Simulation summary

Task: estimate the HSE06-D3(BJ)//r2SCAN+rVV10 result for the etch reaction 1/2 Al2O3(s) + 3 HCl(g) + 2 pyridine(g) → AlCl3(py)2(g) + 1.5 H2O(g) (py = pyridine) of bulk solid Al2O3 in R-3c (remark: only r2SCAN+rVV10 has a lab check's verdict).
Answer: ΔE_overall per atom removed -0.95 eV